DFT results

Ga6As3Sb2Bi [C2/m] by r2SCAN meta-GGA => average Ga-site bond length (6 nearest neighbors) 2.800 Å
CrGaF6 [R-3], on the lattice of CrAlF6 by DFT (PBEsol) (remark: doubtful) => average Ga-site bond length (6 nearest neighbors) 1.895 Å
GdY3Ga4O12 [Pm] by DFT (PBEsol) => average Ga-site bond length (6 nearest neighbors) 1.991 Å
GaSc2InN4 [P2/m] by DFT (PBEsol) => average Ga-site bond length (6 nearest neighbors) 2.210 Å
Ga2Ti2O7 [C2/m] by HSE06 hybrid DFT => average Ga-site bond length (6 nearest neighbors) 2.044 Å
BiIn2GaTe6 [Cm] by r2SCAN+D3(BJ) => average Ga-site bond length (6 nearest neighbors) 3.113 Å
Ga3SbSe2Te4 [Pm] by r2SCAN+D3(BJ) => average Ga-site bond length (6 nearest neighbors) 2.860 Å
LaAu2GaO4 [C2/m] by HSE06 hybrid DFT => average Ga-site bond length (6 nearest neighbors) 2.076 Å